Calculated properties

- Lu4SnC2Sb (No. 187), on the lattice of Sc4SnC2Sb: DFT-r2SCAN near-Fermi-level density of states (DOS, window half-width ≈ 0.2 eV) 0.286 states/eV per atom
- W2AlNi (Pmm2): DFT-r2SCAN near-Fermi-level density of states (DOS, window half-width ≈ 0.2 eV) 0.855 states/eV per atom, avg. Fermi velocity v_F 2.689 10⁵ m/s, polarization-averaged intraband plasma energy 4.186 eV, (ρλ)_avg over directions 9.825 10⁻¹⁶ Ω m²
- Ni2Bi (No. 227): DFT-HSE06 near-Fermi-level density of states (DOS, window half-width ≈ 0.2 eV) 0.325 states/eV per atom, DOS spin polarization near E_F -38.15 %, max. atomic spin moment m_s 0.577 μ_B
- Ga2Al2BP5 (R3m), +1.5% biaxial strain in the (10-10) plane: DFT-r2SCAN (remark: doubtful) relative permittivity ε_r (electronic contribution, averaged over directions) 8.780, mean long-wavelength refractive index 2.963
- Mg3In2 (No. 164): DFT-r2SCAN (remark: doubtful) near-Fermi-level density of states (DOS, window half-width ≈ 0.2 eV) 0.364 states/eV per atom
- Cs2KOCl (No. 123): vdW-DF3-opt1 average volume per atom 33 Å3/atom
- CdCu2Zn4 (No. 139): SCAN near-Fermi-level density of states (DOS, window half-width ≈ 0.2 eV) 0.279 states/eV per atom
- Pd2AuCu3 (No. 123): PET-OMat-S (machine-learned potential) E_form -0.1 eV atom⁻¹
- LiSr2NS (No. 123): PBEsol+D3 elastic tensor component C44 28.55 GPa, Hill-averaged Poisson ratio 0.216, longitudinal wave speed c_L in a polycrystal 5.651 km/s, polycrystalline shear wave velocity 3.400 km/s, Debye temperature from elastic wave velocities 413.4 K
- ZrPt2S2Se4 (No. 156): HSE06+D3(BJ) (remark: without LO-TO splitting) top zone-centre optical mode 340 1/cm
- Ti2ZrVGe2 (No. 115), -1.5% biaxial strain in the (001) plane: PET-OMat-S (machine-learned potential) frequency of the lowest Γ-point optical mode (negative values denote imaginary frequencies) 108.5 1/cm
- Au4InSn3 (No. 25): optPBE-vdW E_form -0.2 eV atom⁻¹
- Ba2Lu2O5 (No. 123), at 12 GPa: DFT-r2SCAN cell length a 4.221 Å, c-axis length 7.861 Å, density ρ 8.355 g/cm^3, average nearest-neighbor distance 2.242 Å, smallest first-neighbour distance of barium 2.686 Å, distance from Ba to its farthest first-shell neighbor 3.098 Å
- SmLa2O4Br (P4/mmm): DFT-PBEsol E_form -3.2 eV atom⁻¹
- MgPbBeSnTe4 (P2/m): revTPSS (remark: doubtful: it includes the strain energy of another functional's geometry) E_form -0.3 eV atom⁻¹
- TiWGe (No. 129): DFT-HSE06 frequency of the lowest Γ-point optical mode (negative values denote imaginary frequencies) 39.94 1/cm